cubic CsPbF3 (Pm-3m) by PBE0 => E_form -2.57 eV per atom
TiCuBe12 (No. 226) by r²SCAN+rVV10 => E_form -0.07 eV per atom
Ba5TlBi2 (I4/mcm) by r2SCAN => E_form -0.88 eV per atom
olivine-type Ca2SiSe4 by HSEsol => E_form -1.51 eV per atom
ordered Ba0.5Sr0.5O (No. 194) by PBE => E_form -2.60 eV per atom
BaWO4 (I-42m) by PBE => E_form -2.63 eV per atom; vs measured: BaWO4 (I41/a): formation enthalpy -1703 kJ/mol, or -2.942 eV/atom (298 K)
NaBaP (No. 216) by r²SCAN+rVV10 => E_form -0.93 eV per atom
Cs3CuFeO4 (C2/c) by r2SCAN => E_form -1.41 eV per atom
BaLuFe4O7 (No. 1) by r²SCAN+U => E_form -2.22 eV per atom
Tl3CoCl6 (R-3) by r²SCAN+U => E_form -1.04 eV per atom
ScPdIn2 (No. 63) by r2SCAN => E_form -0.64 eV per atom
KSrIr4Ge4 (P4/mmm) by r2SCAN => E_form -0.55 eV per atom
K2O3(ClO4) (No. 31) by r2SCAN => E_form -0.69 eV per atom
Ge2S3I2 (P-3) by r²SCAN+D4 => E_form -0.37 eV per atom
KBeH3 (No. 12) by HSE06 => E_form -0.28 eV per atom
BiVO4 (No. 36) by PBE => E_form -1.85 eV per atom
CsSrYCl6 (P312) by PBE => E_form -2.39 eV per atom
Ag2ZrF8 (No. 12) by r2SCAN => E_form -2.50 eV per atom
GdOCl (No. 129) by r2SCAN => E_form -3.38 eV per atom; vs measured: formation enthalpy -983.7 kJ/mol (tetragonal, 298 K)
MgBeTe2 (No. 122) by r2SCAN => E_form -0.72 eV per atom
Ba2RuCl6 (No. 225) by PBE => E_form -1.81 eV per atom
Cs2SiH2Br4 (No. 136) by r²SCAN+rVV10 => E_form -1.13 eV per atom
LuOF (No. 62) by r²SCAN+rVV10 => E_form -4.16 eV per atom
GeSi2H (P-3m1) by r²SCAN+rVV10 => E_form 0.04 eV per atom
HfV2 (R-3m) by PBE => E_form 0.02 eV per atom
KRuO3 (No. 194) by r2SCAN => E_form -1.42 eV per atom
ordered Ba0.5Ca0.5Al2O4 (No. 44) by r2SCAN => E_form -3.34 eV per atom
LiRhTiO4 (No. 74) by LDA => E_form -2.34 eV per atom
ordered AgTe0.5SeS0.5 (No. 9) by HSEsol => E_form -0.10 eV per atom
AgAsSe2 (No. 14) by r2SCAN => E_form -0.11 eV per atom; vs measured: AgAsSe2 (phase not stated): formation enthalpy -54.4 kJ/mol (298 K, EMF)
Na2CoMn3O8 (No. 12) by r²SCAN+U => E_form -1.85 eV per atom
Sc2Si (No. 225) by PBE => E_form -0.51 eV per atom